Simulation summary

Mg2HgZnS4 (P3m1), at 1 GPa
functional: DFT-r2SCAN
lowest Γ-point phonon frequency excluding acoustic modes (imaginary reported as negative): 27.06 cm-1
direction-averaged optical dielectric constant: 5.047
long-wavelength index of refraction (isotropic average): 2.247

orthorhombic Ga5N4As (Imm2)
functional: DFT-PBEsol
lowest Γ-point phonon frequency excluding acoustic modes (imaginary reported as negative): 80.75 cm-1

TaPdS2 (P-6m2)
functional: PET-OMat-S (machine-learned potential)
lowest Γ-point phonon frequency excluding acoustic modes (imaginary reported as negative): 73.19 cm-1

tetragonal ordered BeS0.5Te0.5 (I-42d), (001) in-plane biaxial strain of +3.6%
functional: DFT-r2SCAN
lowest Γ-point phonon frequency excluding acoustic modes (imaginary reported as negative): 126.2 cm-1
direction-averaged optical dielectric constant: 6.112
long-wavelength index of refraction (isotropic average): 2.472
refractive index difference ne − no: -0.046

orthorhombic Ta2Cu (Fmmm)
functional: PET-OMat-S (machine-learned potential)
lowest Γ-point phonon frequency excluding acoustic modes (imaginary reported as negative): 85.87 cm-1

IrSnTe (P21/c)
functional: DFT-PBEsol
lowest Γ-point phonon frequency excluding acoustic modes (imaginary reported as negative): 68.16 cm-1

In3AlP3As (Amm2), -2.4% biaxial strain in the (010) plane
functional: r2SCAN+D3(BJ)-ATM
lowest Γ-point phonon frequency excluding acoustic modes (imaginary reported as negative): 49.71 cm-1
direction-averaged optical dielectric constant: 9.113
long-wavelength index of refraction (isotropic average): 3.019

cubic CoAl7 (Fm-3m), at the lattice parameters of CoPd7
functional: SOGGA
lowest Γ-point phonon frequency excluding acoustic modes (imaginary reported as negative): 111.6 cm-1

orthorhombic YAuNi (Imma)
functional: DFT-HSE06
lowest Γ-point phonon frequency excluding acoustic modes (imaginary reported as negative): -41.61 cm-1

c-Zr3N4 (I-43d), (001) in-plane biaxial strain of -2%
functional: DFT-r2SCAN
lowest Γ-point phonon frequency excluding acoustic modes (imaginary reported as negative): 138.1 cm-1

L10 FePt, at the lattice parameters of RuPt
functional: SevenNet-0 (machine-learned potential)
lowest Γ-point phonon frequency excluding acoustic modes (imaginary reported as negative): 78.52 cm-1

RaCd2Bi2 (P-3m1)
functional: DFT-HSE06
lowest Γ-point phonon frequency excluding acoustic modes (imaginary reported as negative): 31.40 cm-1

cubic LiScCuAl (F-43m), at the lattice parameters of LiScAuAl
functional: DFT-r2SCAN
lowest Γ-point phonon frequency excluding acoustic modes (imaginary reported as negative): 162.8 cm-1

orthorhombic LaIrCu (Imma)
functional: MACE-MPA-0 (machine-learned potential)
lowest Γ-point phonon frequency excluding acoustic modes (imaginary reported as negative): 59.30 cm-1

rhombohedral perovskite KNbO3, -1.5% axial strain in the [1-100] direction
functional: DFT-r2SCAN
lowest Γ-point phonon frequency excluding acoustic modes (imaginary reported as negative): 103.3 cm-1
direction-averaged optical dielectric constant: 4.884
long-wavelength index of refraction (isotropic average): 2.210
lab value: unstrained KNbO3 (Amm2): electronic permittivity = 4.69, refractive index = 2.3

Ca6ZrSe2S6 (Fm-3m)
functional: DFT-PBEsol
lowest Γ-point phonon frequency excluding acoustic modes (imaginary reported as negative): 94.26 cm-1
direction-averaged optical dielectric constant: 5.505
long-wavelength index of refraction (isotropic average): 2.346
refractive index difference ne − no: 0.000

orthorhombic LiRhF4 (Cmmm), +2.4% axial strain in the [010] direction
functional: DFT-HSE06
lowest Γ-point phonon frequency excluding acoustic modes (imaginary reported as negative): 69.72 cm-1

rhombohedral CrB3 (R-3m), at the lattice parameters of ReB3
functional: SevenNet-0 (machine-learned potential)
remark: doubtful: it relaxed to a cell whose proportions differ from the given one's by over 8%
lowest Γ-point phonon frequency excluding acoustic modes (imaginary reported as negative): 152.1 cm-1

hexagonal Hf2Se (P6_3/mmc)
functional: DFT-r2SCAN
lowest Γ-point phonon frequency excluding acoustic modes (imaginary reported as negative): 73.56 cm-1

rhombohedral ordered In0.8Ga0.2As0.4Sb0.6 (R3m)
functional: DFT-PBEsol
lowest Γ-point phonon frequency excluding acoustic modes (imaginary reported as negative): 25.81 cm-1
mean κ_lat (T = 300 K): 8.799 W m⁻¹ K⁻¹
lattice thermal conductivity perpendicular to the c axis at room temperature: 9.474 W m⁻¹ K⁻¹
directionally averaged lattice thermal conductivity at room temperature without isotope scattering: 8.840 W m⁻¹ K⁻¹

trigonal BeZn5S4Te2 (P3m1)
functional: PET-MAD-S 1.6 (machine-learned potential)
lowest Γ-point phonon frequency excluding acoustic modes (imaginary reported as negative): 36.34 cm-1
mean κ_lat (T = 300 K): 15.35 W m⁻¹ K⁻¹
lattice thermal conductivity perpendicular to the c axis at room temperature: 17.27 W m⁻¹ K⁻¹
κL,c(300 K): 11.51 W m⁻¹ K⁻¹
directionally averaged lattice thermal conductivity at room temperature without isotope scattering: 16.25 W m⁻¹ K⁻¹

MgCu2SnTeSe3 (Cm)
functional: DFT-r2SCAN
lowest Γ-point phonon frequency excluding acoustic modes (imaginary reported as negative): 54.55 cm-1

orthorhombic ordered In0.2Al0.8P (Imm2)
functional: DFT-r2SCAN
lowest Γ-point phonon frequency excluding acoustic modes (imaginary reported as negative): 77.66 cm-1
direction-averaged optical dielectric constant: 7.726
long-wavelength index of refraction (isotropic average): 2.780

orthorhombic InTaO4 (Cmmm)
functional: DFT-PBEsol
lowest Γ-point phonon frequency excluding acoustic modes (imaginary reported as negative): 38.55 cm-1
direction-averaged optical dielectric constant: 5.057
long-wavelength index of refraction (isotropic average): 2.249

AgCuSn (I4mm)
functional: DFT-r2SCAN
lowest Γ-point phonon frequency excluding acoustic modes (imaginary reported as negative): 85.85 cm-1

orthorhombic CdSn2O5 (Cmcm)
functional: DFT-r2SCAN
lowest Γ-point phonon frequency excluding acoustic modes (imaginary reported as negative): 66.80 cm-1

tetragonal SrHfO3 (I4/mcm)
functional: DFT-r2SCAN
lowest Γ-point phonon frequency excluding acoustic modes (imaginary reported as negative): -74.92 cm-1
direction-averaged optical dielectric constant: 4.084
long-wavelength index of refraction (isotropic average): 2.021
refractive index difference ne − no: 0.027

HgZn4SSe4 (R3m), +0.5% biaxial strain in the (10-10) plane
functional: MACE-MPA-0 (machine-learned potential)
lowest Γ-point phonon frequency excluding acoustic modes (imaginary reported as negative): 23.29 cm-1

In5As2Sb3 (Imm2), -4.5% biaxial strain in the (001) plane, other dimensions held
functional: PET-OMat-S (machine-learned potential)
lowest Γ-point phonon frequency excluding acoustic modes (imaginary reported as negative): 16.40 cm-1

tetragonal CuCd2AlS4 (I-4), at the lattice parameters of CuHg2AlS4
functional: DFT-PBEsol
lowest Γ-point phonon frequency excluding acoustic modes (imaginary reported as negative): 62.24 cm-1

BaZnGa2Al (I-4m2), +1% uniaxial strain along [001]
functional: DFT-r2SCAN
lowest Γ-point phonon frequency excluding acoustic modes (imaginary reported as negative): 75.86 cm-1

Li4Sn2Se3STe2 (P1)
functional: DFT-PBEsol
lowest Γ-point phonon frequency excluding acoustic modes (imaginary reported as negative): 31.35 cm-1
direction-averaged optical dielectric constant: 6.435
long-wavelength index of refraction (isotropic average): 2.537